DFT results

crystal & system & functional & remark & segregation energy from a substitutional site in bulk Mo (negative if bound) (most stable site) [eV] \\
\hline
Li at the Σ3 (111)[1$\bar{1}$0] symmetric tilt grain boundary of bcc Mo & 1 solute atom per 0.69 nm² & DFT-PBEsol & the same calculation in r2SCAN missed its lab check & -0.43 \\
lanthanum at the coincidence-lattice interface between the (001) faces of Mo and TiN & A = 0.79 nm² per solute, coincidence lattice of 8:9 surface meshes, azimuthal rotation 45°, TiN strained by -0.7% and -0.7% & RPBE & not checked against measurements; an idealized interface, with no sites tried inside the TiN & -3.01 \\